formula & space group & case & theory & DOS within ~0.2 eV of E$_{F}$ [states/eV per atom] \\
\hline
cubic SnPdBa & P2$_{1}$3, #198 & (001) facet, thickness t = 7.1 Å & DFT-PBEsol & 0.793 \\
Cu2SiSe4 & I-42m & - & DFT-HSE06 & 0.681 \\
Sc5GeTe4 & I4/m & (100) surface, 9.1 Å film & DFT-r2SCAN & 0.615 \\
orthorhombic Bi$_{2}$NbCaO$_{8}$ & Cmmm, #65 & (010) facet, thickness t = 7.1 Å & r2SCAN+D3(BJ)-ATM & 0.181 \\